Ga2 Se1 Te1 in Ima2 by PET-MAD-S 1.6 (machine-learned potential) -> average volume per atom 26.7 Å³ per atom
Cd3 Hg1 Se4 in Pmm2 by PET-OMat-S (machine-learned potential) -> average volume per atom 30.1 Å³ per atom
As2 Ga3 In1 N2 in P3m1 by DFT-PBEsol -> average volume per atom 17.8 Å³ per atom
Al1 Ga6 Mg1 in P4/mmm, 10 GPa by PET-OMat-S (machine-learned potential) -> average volume per atom 16.0 Å³ per atom